- V2RuGe [P21/m, no. 11]: r2SCAN average QTAIM charge of V 0.73 e, average QTAIM charge of Ru -1.00 e, average QTAIM charge of Ge -0.46 e
- NbNiRhPt [I-4m2, no. 119]: r2SCAN average QTAIM charge of Nb 1.53 e, average QTAIM charge of Ni -0.07 e, average QTAIM charge of Rh -0.50 e, average QTAIM charge of Pt -0.96 e
- CoFeRhO4 [P4122, no. 91]: r²SCAN+U average QTAIM charge of Co 1.38 e, average QTAIM charge of Fe 1.90 e, average QTAIM charge of Rh 1.35 e, average QTAIM charge of O -1.16 e
- Yb3P2S8 [P-3m1, no. 164]: r²SCAN+rVV10 average QTAIM charge of Yb 1.60 e, average QTAIM charge of P 1.30 e, average QTAIM charge of S -0.93 e
- C18H12ClCu2N4O2 [Ama2, no. 40]: r²SCAN+rVV10 average QTAIM charge of Cu 0.91 e, average QTAIM charge of C 0.31 e, average QTAIM charge of O -1.21 e, average QTAIM charge of N -1.32 e, average QTAIM charge of H 0.10 e, average QTAIM charge of Cl -0.75 e
- Y2ScCu2 [P4/mbm, no. 127]: r2SCAN average QTAIM charge of Y 1.45 e, average QTAIM charge of Sc 0.78 e, average QTAIM charge of Cu -1.84 e
- NpH2Br6 [Pnnm]: r²SCAN+rVV10 average QTAIM charge of Np 2.12 e, average QTAIM charge of H 0.29 e, average QTAIM charge of Br -0.45 e
- YPdSi3 [P2/m, no. 10]: r2SCAN average QTAIM charge of Y 1.71 e, average QTAIM charge of Pd -1.35 e, average QTAIM charge of Si -0.12 e